formula, symmetry, functional, result
orthorhombic OsBiSb, Pmn2_1, r2SCAN meta-GGA, mh* (harmonic average over directions) 0.412 m₀
BiAlPAs, R3m, HSE06 hybrid DFT, ΔHf -0.10 eV atom⁻¹